Within HSE06, Nb<sub>2</sub>WSi<sub>6</sub> (space group C222, #21) is found to have a density of states within about 0.2 eV of the Fermi energy of 0.199 states/eV per atom.

Within PBEsol, BaRuAs (space group P4/nmm, #129) is found to have a density of states within about 0.2 eV of the Fermi energy of 0.737 states/eV per atom, a Voigt–Reuss–Hill shear modulus of 20.00 GPa, a Hill Young's modulus E<sub>H</sub> of 49.25 GPa, an elastic stiffness constant C<sub>11</sub> of 107.0 GPa, an elastic stiffness constant C<sub>12</sub> of 24.75 GPa and an elastic stiffness constant C<sub>13</sub> of 12.85 GPa.

Within PBEsol, GeSi2 (space group I-4m2) (-3% biaxial strain in the (001) plane) (remark: without LO-TO splitting) is found to have a highest optical phonon frequency at Γ of 493 cm^-1.

TiRu<sub>2</sub>RhAl<sub>2</sub> (space group P2/m, #10) was studied in LDA, where its density of states within about 0.4 eV of the Fermi energy equals 0.458 states/eV per atom.

Ca<sub>2</sub>ZnPAs (space group Cmc2<sub>1</sub>, #36) was studied in r2SCAN, where its mass density equals 3.650 g/cm^3, its mean NN distance equals 2.637 Å, its a-axis lattice constant equals 4.108 Å, its cell length b equals 15.56 Å, its lattice constant c equals 7.159 Å and its mean Zn–neighbor distance (4 nearest neighbors) equals 2.544 Å.

Sr2ZnO3 (space group Immm) was studied in HSE06, where its calculated VBM–CBM gap equals 2.40 eV.

Within HSE06, In<sub>5</sub>Ga<sub>3</sub>P<sub>8</sub> (space group R3m, #160) is found to have a calculated VBM–CBM gap of 1.45 eV.

Within r2SCAN, Zr<sub>3</sub>Pt<sub>6</sub>Fe<sub>2</sub>Co (space group C2/m, #12) is found to have a density of states within about 0.4 eV of the Fermi energy of 0.504 states/eV per atom, a spin polarisation of the electronic states near the Fermi level of -57.66 %, a Voigt–Reuss–Hill shear modulus of 94.44 GPa, a Hill Young's modulus E<sub>H</sub> of 244.1 GPa, a maximum local spin moment of 2.701 μB and a Hill-averaged Poisson ratio of 0.292.

CsLiTeCl6 (space group P312) (at 4 GPa) was studied in revPBE0, where its calculated VBM–CBM gap equals 3.86 eV.

Within r2SCAN, Al<sub>5</sub>AsSb<sub>4</sub> (space group R3m, #160) (at 1.5 GPa) is found to have a cell volume per atom of 27.4 Å3/atom.

Within LDA, Cs3Ag2I (space group P4/mmm) (remark: doubtful: it relaxed to a cell whose proportions differ from the given one's by over 8%) is found to have a bulk modulus K of 14 GPa.

Ni<sub>3</sub>InAl<sub>2</sub> (space group P4/mmm, #123) was studied in HSE06, where its lowest zone-center optical phonon frequency (negative if imaginary) equals 103.9 cm^-1.

Within HSE06, Li<sub>4</sub>GaBr<sub>5</sub> (space group I4/m, #87) is found to have a lowest zone-center optical phonon frequency (negative if imaginary) of -83.38 cm^-1.

VWCN (space group Amm2, #38) was studied in PBEsol, where its lowest zone-center optical phonon frequency (negative if imaginary) equals 186.8 cm^-1, its electron-phonon coupling constant λ equals 0.095 and its electron mean free path λ (300 K) equals 24.32 nm.

Hf2Si (space group I4/mcm) (+2% uniaxial strain along [110], other dimensions held) was studied in TM, where its density of states within about 0.2 eV of the Fermi energy equals 0.376 states/eV per atom, its strain energy equals 6.222 meV atom⁻¹ and its axial stress under uniaxial loading (tensile positive) equals 5.488 GPa.

Hf<sub>2</sub>ZrPt<sub>3</sub>Ni<sub>3</sub>Zn<sub>3</sub> (space group Imm2, #44) was studied in HSE12s, where its density of states within about 0.4 eV of the Fermi energy equals 0.480 states/eV per atom.

Hf2Zr2Co4ZnCd (space group C2) was studied in HISS+SOC, where its cell volume per atom equals 16.0 Å3/atom.

CaAuSb (space group P63mc) was studied in r2SCAN, where its density of states within about 0.2 eV of the Fermi energy equals 0.048 states/eV per atom.

Within r2SCAN, TiNbSi (space group P4/nmm, #129) is found to have a mass density of 5.668 g/cm^3, a mean NN distance of 2.597 Å, an a-axis lattice constant of 3.720 Å, a lattice constant c of 7.149 Å and an average distance from the Nb site to its 8 nearest neighbors of 2.673 Å.

Sc3InN4 (space group Cmmm) (+3% biaxial strain in the (001) plane) was studied in PBEsol, where its cell volume per atom equals 12.0 Å3/atom.

Y2ScInN4 (space group I4/mmm) was studied in r2SCAN, where its formation enthalpy equals -1.50 eV/atom.

Within MACE-MPA-0 (machine-learned potential), TaNb<sub>2</sub>C<sub>2</sub> (space group R-3m, #166) is found to have a lowest zone-center optical phonon frequency (negative if imaginary) of 128.6 cm^-1.

SrTiPt2In (space group I-4m2) was studied in PET-MAD-S 1.6 (machine-learned potential), where its formation enthalpy equals -0.83 eV/atom.

Within SevenNet-0 (machine-learned potential), RhCu<sub>2</sub>Ga (space group P4/mmm, #123) (+3% uniaxial strain along [110], other dimensions held) is found to have a strain energy of 7.159 meV atom⁻¹ and an axial stress under uniaxial loading (tensile positive) of 5.529 GPa.